Computed values

Task: estimate the PBEsol+DMFT result for bcc vanadium.
Answer: largest lasting moment of a d shell in the paramagnet 0.339 μB, largest instantaneous moment of a d shell 1.928 μB and mass enhancement of the quasiparticles 1.351

Task: estimate the WC result for VFeCoNi (space group Pmmm) (remark: doubtful).
Answer: calculated band gap 0.0 eV

Task: estimate the rVV10 result for Cr1 Ge1 O3 (space group Pmma, No. 51) (spins antiparallel between neighbouring (100) planes).
Answer: magnetic moment 0.0 μB per atom

Task: estimate the PET-OMAD-S (machine-learned potential) result for C3 Hf4 Si1 (space group P63/mmc, No. 194).
Answer: bulk modulus 187 GPa

Task: estimate the PBEsol result for Hg5 Se3 Te4 Zn2 (space group R3m, No. 160) (at the lattice parameters of Cd5Zn2Se3Te4).
Answer: calculated band gap 0.0 eV

Q: What does LDA give for Au1 Ca2 Co3 (space group R-3m, No. 166)?
A: The lowest optical phonon at the zone centre (negative if imaginary) is 117.6 cm⁻¹.

Task: estimate the HSE06+D3(BJ) result for C5H4N2O2 (space group P21/m) (remark: doubtful).
Answer: hole mass (harmonic mean over directions) 6.801 m_e

Task: estimate the vdW-DF-cx result for WSn2PtTe8 (space group P3m1).
Answer: density of states within about 0.4 eV of the Fermi level 0.636 states/eV per atom

Q: What does HSE06 give for Au1 Zn5 (space group P4/mmm, No. 123)?
A: The density of states within about 0.2 eV of the Fermi level is 0.264 states/eV per atom.

Task: estimate the HSE06 result for CdZnTe2 (space group P-4m2) (+3% uniaxial strain along [110], other dimensions held).
Answer: mean distance to the nearest neighbour 2.745 Å, shortest distance from Cd to its first shell of neighbours 2.849 Å and longest distance from Cd to its first shell of neighbours 2.849 Å

Q: What does DSH give for beta-Mg2P2O7 (space group C2/m)?
A: The calculated band gap is 9.8 eV.

Q: What does PET-MAD-S 1.6 (machine-learned potential) give for At2 Cl2 Cs2 Pb1 (space group I4/mmm, No. 139)?
A: The shear modulus (Hill average) is 8.82 GPa, the Young's modulus (Hill average) is 21.80 GPa, the elastic constant C11 is 31.63 GPa, the elastic constant C12 is 8.20 GPa, the elastic constant C13 is 3.87 GPa and the elastic constant C33 is 29.06 GPa.

Task: estimate the DD-RSH-CAM result for Cu1 La1 O2 (space group P63/mmc, No. 194).
Answer: calculated band gap 4.8 eV

Task: estimate the rev-vdW-DF2 result for AlGaTe2 (space group P4/nmm) (-1.5% biaxial strain in the (001) plane) (remark: doubtful: the k-mesh, or the interpolation on it, may be too coarse).
Answer: density of states within about 0.2 eV of the Fermi level 0.446 states/eV per atom

Task: estimate the TPSS result for Cd4SnS5 (space group R-3m) (remark: doubtful: it includes the strain energy of another functional's geometry).
Answer: formation energy -0.5 eV per atom

Task: estimate the PBEsol result for DyPtSb (space group I-4m2).
Answer: lattice constant a 4.620 Å, lattice constant c 6.558 Å, density 11.37 g/cm³, mean distance to the nearest neighbour 2.833 Å, shortest distance from Pt to its first shell of neighbours 2.833 Å and longest distance from Pt to its first shell of neighbours 2.833 Å

Task: estimate the LDA result for Fe1 Zn2 (space group I4/mmm, No. 139) (spin-parallel state).
Answer: density of states within about 0.4 eV of the Fermi level 0.532 states/eV per atom, spin polarisation near the Fermi level -33.00 % and largest spin moment on one atom 2.314 μB

Task: estimate the SevenNet-0 (machine-learned potential) result for Al2 Ga3 P4 Sb1 (space group R3m, No. 160).
Answer: bulk modulus 68 GPa

Task: estimate the PBEsol result for Cu2 La1 Ni2 Y1 (space group P-3m1, No. 164).
Answer: formation energy -0.3 eV per atom

Q: What does r2SCAN give for Mg2AuInS4 (space group I-42m) (+3% biaxial strain in the (001) plane)?
A: The electron effective mass is 0.20 electron masses.

Task: estimate the PBEsol result for ordered Mg0.5Zn0.5S (space group R3m, No. 160).
Answer: lowest optical phonon at the zone centre (negative if imaginary) 54.08 cm⁻¹, mean electronic relative permittivity 5.064, long-wavelength refractive index (mean over directions) 2.250 and birefringence (extraordinary less ordinary index) -0.045

Q: What does MACE-MPA-0 (machine-learned potential) give for Al1 Be2 Ga1 P6 Si2 (space group P1, No. 1) (remark: without LO-TO splitting)?
A: The highest zone-center phonon is 542 cm⁻¹.

Task: estimate the MACE-MPA-0 (machine-learned potential) result for Ce2 Li2 O2 S1 Te1 (space group Imma, No. 74).
Answer: shear modulus (Hill average) 34.22 GPa, Young's modulus (Hill average) 83.10 GPa, Poisson's ratio (Hill average) 0.214, longitudinal speed of sound in a polycrystal 4.193 km/s, transverse speed of sound in a polycrystal 2.529 km/s and elastic Debye temperature 312.9 K

Task: estimate the WC result for B6 La1 Y2 (space group R-3m, No. 166) (+3% biaxial (0001) strain at constant perpendicular cell length).
Answer: density of states within about 0.2 eV of the Fermi level 0.424 states/eV per atom

Task: estimate the r2SCAN result for BaSrFe2O6 (space group P4/mmm) (spins parallel).
Answer: magnetic moment 0.8 μB per atom

Q: What does PBEsol give for Al2 Ni9 Si1 (space group P4/mmm, No. 123)?
A: The density of states within about 0.4 eV of the Fermi level is 0.978 states/eV per atom.

Task: estimate the r2SCAN result for Al1 Cu2 Ga4 In1 La2 (space group Pmm2, No. 25).
Answer: formation energy -0.6 eV per atom

Q: What does N12 give for Cd2 Hg2 Se5 Zn1 (space group I-4m2, No. 119) (ε_[001] = +1%, uniaxial)?
A: The volume is 28 Å³ per atom.

Q: What does HSE06+D3 give for As1 S2 (space group C2/m, No. 12) (ε_[010] = -1%, uniaxial)?
A: The calculated band gap is 1.5 eV.

Q: What does r2SCAN+SOC give for Ag2 Al4 Ir1 Pt1 (space group P4mm, No. 99) (ε_[100] = +1.5%, uniaxial)?
A: The density of states within about 0.2 eV of the Fermi level is 0.279 states/eV per atom, the energy relative to the unstrained cell is 1.388 meV/atom and the uniaxial stress, positive in tension is 1.740 GPa.

Q: What does r2SCAN give for Hg1 S2 Sn1 (space group P3m1, No. 156)?
A: The volume is 28 Å³ per atom.

Q: What does HSE06 give for Cd3S2Te (space group Cm)?
A: The calculated smallest direct gap is 1.379 eV and the hole mass (harmonic mean over directions) is 0.334 m_e.